crystal & symmetry & theory & remark & result & expt. \\
\hline
La3NTeSe & P21/m & r2SCAN+rVV10 & - & width of the energy range where the principal components of Re ε differ in sign 0.00 eV; mean imaginary dielectric constant ε₂ due to interband transitions at wavelengths of 800 to 2500 nm 16 & - \\
Sr2Pt5Ge4 & Fmmm & DFT (r2SCAN) & - & real part of the dielectric function at 633 nm -2.7; imaginary part of the dielectric constant at a wavelength of 633 nm 13 & - \\
NaBaY(BO$_{3}$)$_{2}$ & #148 & DFT (r2SCAN) & - & d$_{NN}$(B–O) 1.37 angstrom; d$_{NN}$(Y–O) 2.23 angstrom; d$_{NN}$(Na–O) 2.39 angstrom; d$_{NN}$(Ba–O) 2.82 angstrom & - \\
SbAsO4 & C2/c & DFT (r2SCAN) & - & electron m* (∥ c) 0.48 m₀; effective electron mass in the b direction 0.89 m₀; electron effective mass perpendicular to the bc plane 5.0 m₀ & - \\
Ba$_{2}$HgTe$_{2}$F$_{2}$ & #115 & r2SCAN+rVV10 & - & 5p orbital population per Ba atom (occupied states) 6.0; DOS-weighted average of E − E$_{VBM}$ over occupied Ba 5p states -12.64 eV; 5d orbital population per Hg atom (occupied states) 10; DOS-weighted average of E − E$_{VBM}$ over occupied Hg 5d states -6.73 eV; 5s orbital population per Te atom (occupied states) 1.9; DOS-weighted average of E − E$_{VBM}$ over occupied Te 5s states -10.38 eV & - \\
lanthanum palladium antimonide (LaPd$_{5}$Sb) & #148 & DFT (r2SCAN) & metallic, and in good metals electrons carry most of the heat & Pugh ratio (K/G) 4.11; P-wave velocity V$_{P}$ 4.16 km s⁻¹; shear sound velocity 1.78 km s⁻¹; v$_{m}$ 2.02 km s⁻¹; Debye temperature θ$_{D}$ 227 K; κ$_{min}$ 0.61 W/(m K) & - \\
HfTi2Sn & P4/mmm & DFT (r2SCAN) & - & average spin moment m$_{s}$ per Ti site including the moments it induces 1.32 μB & - \\
PdAu$_{5}$Ga$_{4}$ intermetallic & #12 & DFT (r2SCAN) & - & R at λ = 450 nm 60 %; R at λ = 550 nm 62 %; R at λ = 633 nm 70 %; R at λ = 650 nm 71 % & - \\
Y2NiCu & Amm2 & DFT (r2SCAN) & - & heat of formation -0.31 eV atom⁻¹ & - \\
palladium platinum boride (PdPtB) & #31 & DFT (r2SCAN) & - & mean imaginary dielectric constant ε₂ due to interband transitions at wavelengths of 800 to 2500 nm 10 & - \\
rubidium lithium niobium chloride (RbLiNbCl$_{6}$) & #163 & r2SCAN+rVV10 & - & electron density-of-states effective mass 11 m₀; effective density of states at the conduction band edge at 300 K 9.1e+20 per cm³; E(next same-spin CB) − E(lowest CB) 0.00 eV; energy of the opposite-spin conduction band minimum above the CBM 0.44 eV; m$_{h}$* 20 m₀; hole DOS effective mass 13 m₀ & - \\
La$_{2}$Rh$_{2}$Cd intermetallic & #127 & DFT (r2SCAN) & - & d$_{NN}$(La–Rh) 2.88 angstrom; d$_{NN}$(Rh–Cd) 2.99 angstrom & - \\
LiTl2AlCl6 & Fm-3m & DFT (r2SCAN) & - & d$_{NN}$(Al–Cl) 2.33 angstrom; d$_{NN}$(Li–Cl) 2.56 angstrom; d$_{NN}$(Tl–Cl) 3.46 angstrom & - \\
Gd$_{3}$In$_{5}$ intermetallic & #63 & DFT (r2SCAN) & - & 5p orbital population per In atom (occupied states) 2.1; DOS-weighted average of E − E$_{F}$ over occupied In 5p states -2.38 eV & - \\
LaMg$_{6}$Sn$_{2}$ intermetallic & #123 & DFT (r2SCAN) & - & avg. Bader charge (La) 1.43 e; avg. Bader charge (Mg) 0.51 e; avg. Bader charge (Sn) -2.24 e & - \\
Y6IrBi2 & P-62m & r2SCAN+rVV10 & - & V/N 27.9 Å^3/atom & - \\
potassium mercury tin selenide (K$_{2}$HgSnSe$_{4}$) & #121 & r2SCAN+rVV10 & - & rigidity modulus 15.2 GPa; Young's modulus (Y) 38.0 GPa; ν 0.25; mass density 5.28 g/cc; inverse volume compressibility 25.5 GPa; elastic anisotropy index Aᵁ 0.47 & K2HgSnSe4 (tetragonal): density 5.237 g/cm³ (203 K, X-ray density) \\
Y$_{5}$Ru$_{3}$Ga$_{2}$ intermetallic & #199 & DFT (r2SCAN) & - & d$_{NN}$(Ru–Ga) 2.57 angstrom; d$_{NN}$(Y–Ru) 2.74 angstrom & - \\
lanthanum ruthenium silicide (LaRuSi) & #129 & DFT (r2SCAN) & - & volume-normalised absorption cross-section of a small spherical particle in water over 400–700 nm 14 μm²/μm³; volume-normalised absorption cross-section of a small spherical particle in water over 700–1350 nm 6.7 μm²/μm³ & - \\
RbGa(HPO$_{3}$)$_{2}$ & #186 & hybrid DFT (HSE06) & - & theoretical band gap E$_{g}$ 6.49 eV & - \\
Sr$_{2}$Pd$_{6}$PTe & #59 & DFT (r2SCAN) & - & partial DOS of Sr 4d states at E$_{F}$ per eV and Sr atom 0.24; partial DOS of Pd 4d states at E$_{F}$ per eV and Pd atom 0.22; partial DOS of P 3p states at E$_{F}$ per eV and P atom 0.32; partial DOS of Te 5s states at E$_{F}$ per eV and Te atom 0.023; partial DOS of Te 5p states at E$_{F}$ per eV and Te atom 0.35 & - \\
ZrCu4Si2 & P42/mnm & DFT (r2SCAN) & - & DOS at the Fermi level 0.33 per eV per atom & - \\
manganese iron phosphide (Mn$_{4}$Fe$_{2}$P$_{3}$) & #38 & DFT (r2SCAN) & - & partial DOS of Mn 3d states at E$_{F}$ per eV and Mn atom 0.54; partial DOS of Fe 3d states at E$_{F}$ per eV and Fe atom 0.44; partial DOS of P 3p states at E$_{F}$ per eV and P atom 0.16 & - \\
CuGaCl4 & Pna21 & r2SCAN shifted to the HSE06 gap & - & threshold energy for direct absorption of 1 per micrometer 3.94 eV; theoretical absorption threshold measured from the band-gap energy 0.11 eV; threshold energy for direct absorption of 10 per micrometer 4.65 eV; optical absorption coefficient for vertical transitions at a wavelength of 589 nm 0.00 per μm; η$_{max}$ of an ideal 0.5 μm thick solar cell (direct transitions only) 0.1 % & - \\